{"compound": "ordered GeSe0.8S0.2", "space_group": "Pnma", "method": "r²SCAN+rVV10", "net magnetization [μB per atom]": 0.00}